- Ti substituted for a single top-layer N atom at the (100) face of TiN, Ti moves off-site on relaxation: rev-vdW-DF2 (remark: this method missed its lab check on pure metals; magnetic, but relaxed without spin; metastable, as the impurity lies lower away from the site) defect formation energy of substitutional Ti at N site, referenced to elemental solid Ti and gaseous NH3 minus 3/2 H2 4.69 eV
- Ni in place of one Mo atom in the top plane of the Mo(111) surface: RPBE on rescaled rev-vdW-DF2 geometries (remark: the same calculation in rev-vdW-DF2 missed its lab check on pure metals) Ni-for-Mo replacement energy (reference states: ferromagnetic solid for Ni, elemental solid for Mo) -0.39 eV, seg. energy (ref. like site at depth 5.2 Å, negative favors this site) -1.38 eV
- single I-for-Al substitution 2.1 Å under the mixed Al–Ru termination of RuAl(110): rev-vdW-DF2 (remark: this method missed its lab check on pure metals) E_sub (I from HI(g) − ½H2(g), Al to Al(s)) 3.06 eV, seg. energy (ref. like site at depth 4.2 Å, negative favors this site) 0.02 eV
- substitutional In on one Al site 5.7 Å below the Al-terminated NiAl(100) surface: RPBE on rescaled rev-vdW-DF2 geometries (remark: the same calculation in rev-vdW-DF2 missed its lab check on pure metals; the clean slab may be magnetic) E_form(In_Al) with respect to InH3(g) − 3/2 H2(g) and solid Al -0.05 eV
- substitutional beryllium on an tantalum site in a-Ta39Al14N47, site average: PBEsol on r²SCAN geometries (remark: not checked against measurements; a learned potential made the glass) substitution energy relative to bulk Be and bulk Ta 1.26 eV
- substitutional Hf at the Ti site 2.8 Å below the Si/Ti-terminated C54-TiSi2(131) surface, cell edges a₀ < b₀ < c₀: BEEF-vdW on rescaled rev-vdW-DF2 geometries (remark: the same calculation in rev-vdW-DF2 missed its lab check on pure metals) reaction energy ΔE for host + Hf(s) → Hf-substituted host + Ti(s) 0.35 eV, seg. energy (ref. like site at depth 4.6 Å, negative favors this site) -0.03 eV
- substitutional bismuth on an zirconium site in a-ZrB2, site average: RPBE on r²SCAN geometries (remark: not checked against measurements; a learned potential made the glass) substitution energy relative to bulk Bi and bulk Zr 4.64 eV
- H_Mo defect 2.4 Å beneath the Si-terminated hexagonal MoSi2(10-11) surface, H off-centre in the vacancy, vacancy formation energy included: BEEF-vdW on rescaled rev-vdW-DF2 geometries (remark: the same calculation in rev-vdW-DF2 missed its lab check on pure metals) E_f(H_Mo) with μ_H = ½ E(H2, g) and μ_Mo from bulk Mo 3.31 eV, seg. energy (ref. like site at depth 4.6 Å, negative favors this site) -0.47 eV
- Nb in place of one Ru atom 0.3 Å below the Ru(10-11) surface: RPBE on rescaled rev-vdW-DF2 geometries (remark: the same calculation in rev-vdW-DF2 missed its lab check on pure metals) reaction energy ΔE for host + Nb(s) → Nb-substituted host + Ru(s) -0.67 eV, seg. energy (ref. like site at depth 4.4 Å, negative favors this site) -0.07 eV
- RhAl(110) slab with one Nb atom substituted at the Rh site 0.2 Å below its Al/Rh-terminated surface: RPBE on rescaled rev-vdW-DF2 geometries (remark: the same calculation in rev-vdW-DF2 missed its lab check on pure metals) reaction energy ΔE for host + Nb(s) → Nb-substituted host + Rh(s) 2.44 eV, seg. energy (ref. like site at depth 4.3 Å, negative favors this site) -0.65 eV
- TiSi(210) slab with one Sn atom substituted at the Ti site 0.8 Å below its Si/Ti-terminated surface, axes b < c < a, Sn relaxes off the site: r²SCAN+rVV10 on rescaled rev-vdW-DF2 geometries (remark: the same calculation in rev-vdW-DF2 missed its lab check on pure metals) E_f(Sn_Ti) with μ_Sn from solid α-Sn and μ_Ti from solid Ti 2.52 eV, seg. energy (ref. like site at depth 5.1 Å, negative favors this site) -2.38 eV
- substitutional rhenium on an zirconium site in a-Ni50Zr50, site average: r²SCAN (remark: not checked against measurements; a learned potential made the glass; only 2 sites gave a value) substitution energy relative to bulk Re and bulk Zr 0.61 eV
- single Ga-for-Ta substitution 0.6 Å deep in the N-terminated ε-TaN(10-11) slab, Ga moves off-site on relaxation: RPBE on rescaled rev-vdW-DF2 geometries (remark: the same calculation in rev-vdW-DF2 missed its lab check on pure metals) E_form(Ga_Ta) with respect to GaH3(g) − 3/2 H2(g) and solid Ta -0.09 eV, seg. energy (ref. like site at depth 3.7 Å, negative favors this site) -3.10 eV
- H in place of one Cu atom in the top plane of the Cu(110) surface, H sits at the side of the vacancy, whose formation is included: BEEF-vdW on rescaled rev-vdW-DF2 geometries (remark: the same calculation in rev-vdW-DF2 missed its lab check on pure metals; metastable, as the impurity lies lower away from the site) E_f(H_Cu) with μ_H = ½ E(H2, g) and μ_Cu from bulk Cu 0.33 eV, seg. energy (ref. like site at depth 3.7 Å, negative favors this site) -1.08 eV
- single Sb-for-Co substitution 3.8 Å under the mixed Co–Si termination of CoSi2(110): rev-vdW-DF2 (remark: this method missed its lab check on pure metals) substitution energy of Sb for Co (Sb referenced to gas-phase SbH3 minus 3/2 H2, Co to ferromagnetic bulk Co) 2.41 eV
- substitutional lithium on an tungsten site in a-W4N, site average: PBEsol on r²SCAN geometries (remark: not checked against measurements; a learned potential made the glass) substitution energy relative to bulk Li and bulk W 0.73 eV
- single Ni-for-Si substitution 5.1 Å under the mixed Si–Ti termination of Ti5Si3(0001): RPBE on rescaled rev-vdW-DF2 geometries (remark: the same calculation in rev-vdW-DF2 missed its lab check on pure metals) Ni-for-Si replacement energy (reference states: ferromagnetic solid for Ni, elemental solid for Si) 1.55 eV